Q: What does v2-sregTM give for the (001) surface of TiTaO4 [P2/c] (5.0 Å film)?
A: The DOS within ~0.2 eV of EF is 0.114 states/eV per atom, the spin polarization P close to the Fermi level is 39.83 % and the maximum site-projected spin moment is 0.502 μB.

Task: estimate the PBEsol result for a (100)-oriented surface of BaGa2Pt2 [#129] (8.9 Å thick film).
Answer: DOS within ~0.2 eV of EF 0.461 states/eV per atom

Task: estimate the r2SCAN+SOC result for TaW6 [#139].
Answer: DOS within ~0.2 eV of EF 0.310 states/eV per atom

Task: estimate the HSE12s result for a (11-20)-oriented surface of PdPt2Te6 [#162] (10.5 Å thick film).
Answer: DOS within ~0.2 eV of EF 0.334 states/eV per atom

Task: estimate the HSE06+D3(BJ) result for F3OOs [#63] (remark: doubtful).
Answer: DOS within ~0.2 eV of EF 0.115 states/eV per atom

Task: estimate the PBEsol result for a (11-20)-oriented surface of AgS6Ti3 [#148] (8.8 Å thick film).
Answer: DOS within ~0.2 eV of EF 0.364 states/eV per atom

Task: estimate the HSE06 result for Hf2Rh2In [P4/mbm] (remark: doubtful).
Answer: DOS within ~0.2 eV of EF 0.489 states/eV per atom

Task: estimate the mBEEF result for a (100)-oriented surface of ordered InAs0.5Sb0.5 [#129] (11.3 Å thick film).
Answer: DOS within ~0.2 eV of EF 0.414 states/eV per atom

Task: estimate the rVV10 result for a 2D sheet of Se4Sn3 [#166] (1 layer thick) (remark: doubtful).
Answer: DOS within ~0.2 eV of EF 0.579 states/eV per atom

Task: estimate the HSE03 result for a (110)-oriented surface of Au2IrMg3 [#123] (11.0 Å thick film).
Answer: DOS within ~0.2 eV of EF 0.351 states/eV per atom

Q: What does HSE06 give for Zr4CoNi [I422]?
A: The DOS within ~0.2 eV of EF is 0.815 states/eV per atom.

Q: What does r2SCAN give for the (110) surface of Au5Cu2 [C2/c] (8.9 Å film) (remark: doubtful)?
A: The DOS within ~0.2 eV of EF is 0.253 states/eV per atom.

Q: What does SG4 give for a (10-10)-oriented surface of CaInMg [#189] (6.9 Å thick film) (remark: doubtful)?
A: The DOS within ~0.2 eV of EF is 0.822 states/eV per atom.

Task: estimate the HSE06 result for a (100)-oriented surface of AgBaGa3 [#107] (4.5 Å thick film) (remark: doubtful).
Answer: DOS within ~0.2 eV of EF 0.592 states/eV per atom

Task: estimate the r2SCAN result for a (100)-oriented surface of CoGeTi [#62] (6.1 Å thick film).
Answer: DOS within ~0.2 eV of EF 0.517 states/eV per atom

Task: estimate the r2SCAN result for a (100)-oriented slab of Al2GaLaPd (thickness ≈ 9 Å, indexed as {100} in the underlying tetragonal cell, Tl substituted for the outermost Al).
Answer: DOS within ~0.2 eV of EF 0.599 states/eV per atom

Q: What does SCAN+rVV10 give for a (100)-oriented surface of ordered In0.75Al0.25Sb [#12] (21.0 Å thick film)?
A: The DOS within ~0.2 eV of EF is 0.472 states/eV per atom.

Task: estimate the HSE06 result for a (100)-oriented surface of GaTiZnZr [#119] (4.1 Å thick film).
Answer: DOS within ~0.2 eV of EF 1.110 states/eV per atom

Q: What does r2SCAN+D3(BJ)-ATM give for the (110) surface of CaYRh2 [P4/mmm] (4.8 Å film)?
A: The DOS within ~0.2 eV of EF is 0.560 states/eV per atom.

Task: estimate the HSE06 result for Ag5Pd4 [#139].
Answer: DOS within ~0.2 eV of EF 0.222 states/eV per atom

Task: estimate the LDA result for a (10-11)-oriented surface of Ir2Ni3 [#166] (6.8 Å thick film).
Answer: DOS within ~0.2 eV of EF 1.900 states/eV per atom, spin polarization P close to the Fermi level -24.43 % and maximum site-projected spin moment 0.617 μB

Task: estimate the HSE06 result for the (110) surface of TiIr2In [P4/mmm] (10.5 Å film).
Answer: DOS within ~0.2 eV of EF 0.465 states/eV per atom

Q: What does r2SCAN give for a (100)-oriented surface of Al4CuPt [#12] (6.7 Å thick film)?
A: The DOS within ~0.2 eV of EF is 0.547 states/eV per atom.

Task: estimate the r2SCAN+rVV10 result for D023 Ag3Mg.
Answer: DOS within ~0.2 eV of EF 0.235 states/eV per atom